compound; theory; remark; result
non-crystalline Si28.8B9.1O43.4N18.6; r²SCAN; a learned potential made the glass; static dielectric constant 4.79
non-crystalline La-Te-O (cation ratio La:Te = 17:83); r2SCAN with HSE06's shift; a learned potential made the glass; "calculated Tauc gap 3.57 eV; refractive index at 633 nm 2.116"
amorphous Hf71La29 oxynitride with 13% N; r2SCAN+rVV10; a learned potential made the glass; "density 8.474 g/cm³; Young's modulus 123 GPa; mean coordination of the cations 6.34; mean bond length 2.239 Å; formation energy -3.46 eV/atom"
non-crystalline Zn-Ga-W-O (cation ratio Zn:Ga:W = 55:34:11); r2SCAN+rVV10; a learned potential made the glass; "density 5.701 g/cm³; Young's modulus 85.5 GPa; mean coordination of the cations 4.39; mean bond length 1.929 Å; formation energy -1.85 eV/atom"
non-crystalline Si-Ti-B-O (cation ratio Si:Ti:B = 69:25:6); r2SCAN+rVV10; a learned potential made the glass; "density 2.497 g/cm³; Young's modulus 61.9 GPa; mean coordination of the cations 4.07; mean bond length 1.667 Å; formation energy -3.00 eV/atom"
amorphous Si69Y17La14 oxynitride with 45% N; r2SCAN with HSE06's shift; a learned potential made the glass; refractive index at 633 nm 1.931
non-crystalline As-Te-Ge-Sb (39 at.% Te, 11 at.% Ge and 11 at.% Sb, balance As); r2SCAN+rVV10; a learned potential made the glass; "density 5.326 g/cm³; Young's modulus 22.7 GPa; mean coordination 2.78; mean bond length 2.637 Å; formation energy 0.0799 eV/atom"
non-crystalline S-As-Se-Si (27 at.% As, 17 at.% Se and 8 at.% Si, balance S); r2SCAN with HSE06's shift; a learned potential made the glass; refractive index at 1550 nm 2.314
amorphous Zn77Ge13W10 oxide; r2SCAN+rVV10; a learned potential made the glass; "density 5.732 g/cm³; Young's modulus 80.7 GPa; mean coordination of the cations 4.39; mean bond length 1.945 Å; formation energy -1.73 eV/atom"
amorphous Ge40Te36Se24; r²SCAN; a learned potential made the glass; static dielectric constant 23.1
non-crystalline Si-P-B-O (cation ratio Si:P:B = 50:30:20); r2SCAN+rVV10; a learned potential made the glass; "density 2.312 g/cm³; Young's modulus 59.3 GPa; mean coordination of the cations 3.88; mean bond length 1.557 Å; formation energy -2.63 eV/atom"
amorphous Al40.5La26Si18.5Ta15 oxide; HSE06; a learned potential made the glass; calculated gap with tail states 5.55 eV
non-crystalline ZTO (Zn:Sn = 80:20); r²SCAN; a learned potential made the glass; static dielectric constant 13.8
non-crystalline Al21.6Si12.1Y5.2B4.3O28.4N28.4; r2SCAN+rVV10; a learned potential made the glass; "density 3.310 g/cm³; Young's modulus 170 GPa; mean coordination of the cations 4.33; mean bond length 1.877 Å; formation energy -2.18 eV/atom"
non-crystalline Si36.1Al4.5O20.8N38.7; r2SCAN+rVV10; a learned potential made the glass; "density 2.934 g/cm³; Young's modulus 201 GPa; mean coordination of the cations 4.02; mean bond length 1.726 Å; formation energy -1.68 eV/atom"
amorphous Ge25Te75; r2SCAN+rVV10; a learned potential made the glass; "density 5.431 g/cm³; Young's modulus 20.5 GPa; mean coordination 2.58; mean bond length 2.703 Å; formation energy 0.0680 eV/atom"